Crystal, Symmetry, System, Theory, E_surf [J/m²]
magnesium iridium silicide Mg2Ir3Si, R-3m, (11-23)-oriented surface, DFT-r2SCAN, 1.75
sodium indium sulfide Na3InS3, C2/c, (001)-oriented surface, DFT-r2SCAN, 0.34
GeSb4Se7, P-3m1, (10-14)-oriented surface, r²SCAN+rVV10, 0.35
BaLa2ZnS5, I4/mcm, (101) surface, r²SCAN+rVV10, 0.87
CdAg4Ge2S7, Cc, (001)-oriented surface, r²SCAN+rVV10, 0.49
Sn7WO16, Immm, (101) surface, DFT-PBEsol, 0.88
strontium nickel niobium oxide Sr2NiNbO6, I4/m, (121)-oriented surface, DFT-r2SCAN, 1.08
yttrium iridium silicide YIrSi, Pnma, (102)-oriented surface, DFT (LDA), 1.81
TiNbOs, Cmcm, (010) surface, DFT-r2SCAN, 2.93
Hf2ZrFe9 intermetallic, R-3m, (01-18)-oriented surface, DFT-r2SCAN, 2.41
thallium manganese chloride Tl2MnCl4, P21/m, (101)-oriented surface, r²SCAN+rVV10, 0.22
Zn7BeIn8Al8O32, Fmm2, (102) surface, DFT-r2SCAN, 1.36